First-principles data

With r2SCAN, we obtain for FeNiGe (iron nickel germanide) (space group P$\bar{6}$2m, hexagonal) a density of 8.20 g/cm³, an energy above competing phases of 87 meV/atom, a cohesive energy of 4.50 eV/atom and a states at Fermi level of 0.41 per eV per atom.

Experiment gives CsH (Fm-3m) a cohesive energy of 82 kcal/mol. Experiment gives CsH (rock salt, Fm-3m) a density of 3.41 g/cm³ (X-ray density). Calculations on caesium hydride (space group P6$_3$/mmc, hexagonal) with r2SCAN+rVV10 yield a density of 2.94 g/cm³, an energy above competing phases of 67 meV/atom and a cohesive energy of 1.79 eV/atom.